First-principles data

A neutral vacancy on the vanadium sublattice (14-fold site) in B2 P1 V5 (I4/mcm, No. 140) (32-atom supercell) was studied in N12, where its D(E) averaged from about 0.4 eV below to about 0.4 eV above EF equals 0.561 states/eV per atom.
Within r2SCAN+rVV10, titanium at the tungsten position in 2H-WTe2 (x_Ti = 5.56%) (remark: doubtful: the moment doesn't fit the electron count, so bands are partly filled on this k-mesh) is found to have a total spin moment ms of the cell of 1 Bohr magnetons and a largest local spin magnetic moment μ_spin of 0.181 Bohr magnetons.
Within AM05, platinum at the nickel position in Ni3 W1 (Pm-3n, No. 223) (x_Pt = 8.33%) is found to have a D(E) averaged from about 0.4 eV below to about 0.4 eV above EF of 0.418 states/eV per atom.
The (100) facet of ordered HgSe0.2Te0.8 (I-4, No. 82) (15.3 Å slab) was studied in DFT-LDA (remark: doubtful: it includes the strain energy of another functional's geometry), where its surface energy equals 0.40 J m-2.